With the RPA on the spins' coupling (on r2SCAN+U's orbitals), we obtain for Ni3ZnB4O10 (space group P1, triclinic) an E_AFM − E_FM (RPA) of -2 meV per magnetic atom.
Calculations on NiY2BaO5 (space group Immm, orthorhombic) with the RPA on the spins' coupling (on r2SCAN+U's orbitals) yield an E_AFM − E_FM (RPA) of -57 meV per magnetic atom and a RPA cation–anion–cation exchange constant of -28.3 meV.
With the RPA on the spins' coupling (on r2SCAN+U's orbitals), we obtain for PbCrO4B (space group Pnma, orthorhombic) (remark: too small to rank the orders) an E_AFM − E_FM (RPA) of -2 meV per magnetic atom.
With the RPA on the spins' coupling (on r2SCAN+U's orbitals), we obtain for Ba2Cu2VF12 (space group P-1) (remark: too small to rank the orders) an E_AFM − E_FM (RPA) of -4 meV per magnetic atom.
With the RPA on the spins' coupling (on r2SCAN+U's orbitals), we obtain for nickel arsenate (space group Cmce, orthorhombic) (remark: too small to rank the orders) an E_AFM − E_FM (RPA) of -3 meV per magnetic atom.
With the RPA on the spins' coupling (on r2SCAN+U's orbitals), we obtain for FeAl2O4 (space group I41/amd) an E_AFM − E_FM (RPA) of -12 meV per magnetic atom.
Calculations on CrRbF6 (space group R-3, rhombohedral) with the RPA on the spins' coupling (on r2SCAN+U's orbitals) (remark: too small to rank the orders) yield an E_AFM − E_FM (RPA) of 0.0 meV per magnetic atom.
With the RPA on the spins' coupling (on r2SCAN+U's orbitals), we obtain for spinel cobalt chromite an E_AFM − E_FM (RPA) of -45 meV per magnetic atom and a RPA cation–anion–cation exchange constant of -5.6 meV.
With the RPA on the spins' coupling (on r2SCAN+U's orbitals), we obtain for MoZrO4 (space group I41/amd, tetragonal) (remark: too small to rank the orders) an E_AFM − E_FM (RPA) of -1 meV per magnetic atom.
With the RPA on the spins' coupling (on r2SCAN+U's orbitals), we obtain for molybdenum(III) metaphosphate (space group Cc, monoclinic) (remark: too small to rank the orders) an E_AFM − E_FM (RPA) of -1 meV per magnetic atom.
Calculations on CrOF (space group Pmmn) with the RPA on the spins' coupling (on r2SCAN+U's orbitals) (remark: too small to rank the orders) yield an E_AFM − E_FM (RPA) of -1 meV per magnetic atom.
Calculations on Mn2BaF6 (space group P-31m, trigonal) with the RPA on the spins' coupling (on r2SCAN+U's orbitals) (remark: too small to rank the orders) yield an E_AFM − E_FM (RPA) of 0.0 meV per magnetic atom.